First-principles data

[HSE06 on r2SCAN+rVV10 geometries] free-standing (110) slab of tetragonal (P42/nmc) HfO2 with 6 cation layers, indices for (a, b, c) = (3.6, 3.6, 5.2) Å, 4 H2O(ads) per 26 Å² on each side (remark: the same calculation in r2SCAN+rVV10 missed its lab check): surface energy (mean of both faces, relative to the crystal and free H2O at 0 K) = -0.81 J/m²
[HSE06 on r2SCAN+rVV10 geometries] substrate-free ZrO2 film 6 cation layers thick, cut parallel to the (100) plane of the antipolar Pbca crystal, indexed in a 10.1 × 5.3 × 5.1 Å basis, double-sided replacement of oxygen with NH, 1 per side per 27 Å² cell (remark: not checked against measurements): surface energy (mean of both faces, relative to the crystal and free NH3 and H2O at 0 K) = 2.47 J/m², energy relative to the bulk monoclinic (P21/c) phase and free NH3 and H2O at 0 K = 743.4 meV per cation, energy of the crystal that it was cut from relative to the bulk monoclinic (P21/c) phase = 55.1 meV per cation, energy change from the bare film (per O replaced by NH, taking up NH3 and giving off H2O, negative if favorable) = 1.204 eV